Q: What does r2SCAN give for Sr3Hf2O7 (Ccce)?
A: The energy above hull (E_hull) is 11 meV per atom, the cohesive energy per atom is 6.69 eV atom⁻¹, the density ρ is 6.96 g/cc and the E_form (SOC) is -3.526 eV atom⁻¹.

Q: What does r2SCAN give for Bi3(TeO6)(BO3) (P63)?
A: The energy above hull (E_hull) is 0.0 meV per atom, the cohesive energy per atom is 4.47 eV atom⁻¹, the density ρ is 7.67 g/cc and the E_form (SOC) is -1.439 eV atom⁻¹.